{"compound": "Mg1 O2 Zn1", "space_group": "R3m", "system": "at 6 GPa", "method": "PBEsol", "theoretical band gap [eV]": 1.7, "measured": "Mg0.5Zn0.5O (alloy): band gap = 4.5 eV (film, metastable solid solution)"}
{"compound": "Nb3 Se2 V1", "space_group": "P4mm", "method": "HSE06+D3(BJ)", "theoretical band gap [eV]": 0.0}
{"compound": "K3Cu3As2", "space_group": "R-3m", "method": "LDA", "theoretical band gap [eV]": 1.2}
{"compound": "Sn3STe5", "space_group": "P3m1", "method": "HISS", "theoretical band gap [eV]": 0.0}
{"compound": "Cr1 Ga1", "space_group": "Cmcm", "method": "HSE12s", "remark": "doubtful: it relaxed to a cell whose proportions differ from the given one's by over 8%", "theoretical band gap [eV]": 0.0}
{"compound": "Rb4 S1 Se1", "space_group": "P4/mmm", "method": "evGW@r²SCAN", "theoretical band gap [eV]": 4.2}
{"compound": "Ca1 O1 Te1 Zn1", "space_group": "P6₃mc", "method": "HSE06", "theoretical band gap [eV]": 2.6}
{"compound": "Be1 Bi1 Li1", "space_group": "P6₃mc", "method": "HSE06", "theoretical band gap [eV]": 1.1}